Computed values

crystal & space group & method & result & measured \\
\hline
Ta2PtSe6 & C2/m & r2SCAN+rVV10 & elastic constant (C46) -6.0 GPa & - \\
IrNiSrSi2 & I-4m2 & r²SCAN & sizes of spin moments (with spin-orbit coupling, Ni) 0.19 μB & - \\
SnTi4Hf & P6/mmm & r²SCAN & bulk modulus 109 GPa & - \\
Mn2YO5 & Pbam & HSE & calculated band gap 3.08 eV & optical gap = 1.21 eV \\
PuPdHg2O6 & C2/m & HSE & calculated band gap 2.00 eV & - \\
ScSrNaF6 & P-31c & r²SCAN & electron density of states mass 23 m_e; effective density of conduction states at 300 K 2.8e+21 per cm³; distance to the next conduction band 0.00 eV; hole mass 27 m_e; hole density of states mass 37 m_e; effective density of valence states at 300 K 5.5e+21 per cm³ & - \\
Pd4Sc2CaGe4 & Immm & r²SCAN & volume 17.6 Å³/atom & - \\
In6Ag5Sr3 & Pmmn & r²SCAN & mean Bader basin volume (Sr) 20.1 Å³; mean Bader basin volume (Ag) 25.4 Å³; mean Bader basin volume (In) 26.7 Å³ & - \\
TlNaTeF6 & P-31c & r2SCAN+SOC & valence spin splitting 0.00 meV; valence spin splitting coefficient α 0.00 eV Å; conduction spin splitting 0.00 meV; conduction spin splitting coefficient α 0.00 eV Å & - \\
C12H14CuN4O5 & C2 & r2SCAN+rVV10 & hole mass (at 8° from c) 11 m_e & - \\
Pd5La2Ge2 & P4/mmm & r²SCAN & nearest neighbours (Pd–Ge) 2.50 Å; nearest neighbours (La–Pd) 2.98 Å; nearest neighbours (Pd–Pd) 2.98 Å & - \\
Gd2Ti2O7 & C2/m & HSE & calculated band gap 5.63 eV & Gd2Ti2O7 (cubic pyrochlore, Fd-3m): band gap = 3.5 eV \\